First-principles data

According to HSE06, the point defect Zn$_{\mathrm{i}}$ in zinc blende gallium(III) arsenide in F$\bar{4}$3m (net charge +2 e) has a Zn–As distance to the 4 nearest As neighbors of 2.51 Å, a k$_{stretch}$(Zn–As) for the 4 nearest As atoms of 3.3 eV/Å², a Zn–Ga distance to the 6 nearest Ga neighbors of 2.93 Å and a k$_{stretch}$(Zn–Ga) for the 6 nearest Ga atoms of 1.6 eV/Å².